Computed values

crystal & symmetry & system & theory & remark & result \\
\hline
Hf2TaSSe5 & Cm & - & DFT (r2SCAN) & - & mean density of states in a window of roughly ±0.2 eV centred on EF 0.313 states/eV per atom \\
CaIrP (calcium iridium phosphide) & - & film with its surfaces parallel to the (100) planes, thickness ≈ 8 Å, indices referred to the ordered cell, La substituted for the outermost Ca & DFT (LDA) & - & mean density of states in a window of roughly ±0.2 eV centred on EF 0.551 states/eV per atom \\
L12 Cu3Zn & - & - & DFT-PBEsol & - & mean density of states in a window of roughly ±0.2 eV centred on EF 0.289 states/eV per atom; Fermi velocity averaged over the Fermi surface 10.65 10⁵ m/s \\
MnPdTe4 (manganese palladium telluride) & C2/m & (010) surface plane, 6.0 Å thick film & DFT (r2SCAN) & - & mean density of states in a window of roughly ±0.2 eV centred on EF 0.412 states/eV per atom; spin polarization near the Fermi level 36.06 %; maximum local spin moment 4.327 μ_B \\
BaPdIn & C2/m & (001) surface, 5.7 Å film & DFT-PBEsol & doubtful & mean density of states in a window of roughly ±0.2 eV centred on EF 0.679 states/eV per atom \\
BaZn & P63/mmc & (10-10) surface, 12.0 Å film & DFT (r2SCAN) & - & mean density of states in a window of roughly ±0.2 eV centred on EF 0.858 states/eV per atom \\
HfZrBiSb (hafnium zirconium bismuth antimonide) & - & film with its surfaces parallel to the (11-20) planes, roughly 10 Å in thickness, outermost Bi sites occupied by Sn & optB88-vdW & - & mean density of states in a window of roughly ±0.2 eV centred on EF 0.702 states/eV per atom \\
intermetallic ScRhPtZn (110) & F-43m & 4.4 Å thick film & DFT (LDA) & - & mean density of states in a window of roughly ±0.2 eV centred on EF 0.367 states/eV per atom \\
InGa3 & I4/mmm & (100) surface, 6.1 Å film & HISS & doubtful & mean density of states in a window of roughly ±0.2 eV centred on EF 0.318 states/eV per atom \\
intermetallic Y2Pt2Bi (100) & P4/mbm & 3.9 Å thick film & r²SCAN+SOC & - & mean density of states in a window of roughly ±0.2 eV centred on EF 0.283 states/eV per atom \\
Ni5GeAs2 (001) & Immm & 5.6 Å thick film & hybrid DFT (HSE06) & - & mean density of states in a window of roughly ±0.2 eV centred on EF 0.603 states/eV per atom \\
intermetallic Ag6Al (101) & I4/mmm & 8.7 Å thick film & DFT (LDA) & doubtful & mean density of states in a window of roughly ±0.2 eV centred on EF 0.314 states/eV per atom \\
intermetallic W2Pt3Pd & Pmm2 & - & DFT-PBEsol & - & mean density of states in a window of roughly ±0.2 eV centred on EF 0.562 states/eV per atom; Voigt–Reuss–Hill shear modulus 148.1 GPa; E_Hill 383.3 GPa; polycrystalline Poisson's ratio ν (Hill average) 0.294; longitudinal acoustic velocity (polycrystalline average) 5.075 km s⁻¹; polycrystalline transverse sound velocity 2.741 km s⁻¹ \\
intermetallic Cr4Ru & - & film with its surfaces parallel to the (100) planes, ~10 Å thick ({210} of the parent cubic lattice) & DFT (r2SCAN) & - & mean density of states in a window of roughly ±0.2 eV centred on EF 0.935 states/eV per atom \\
PtV2S6 (platinum vanadium sulfide) & C2/m & ultrathin sheet, 2 monolayers & HSE06+D3(BJ) & - & mean density of states in a window of roughly ±0.2 eV centred on EF 0.120 states/eV per atom \\
MoNiSi (molybdenum nickel silicide) & Pnma & (001) surface plane, 10.4 Å thick film & r²SCAN+SOC & - & mean density of states in a window of roughly ±0.2 eV centred on EF 0.694 states/eV per atom \\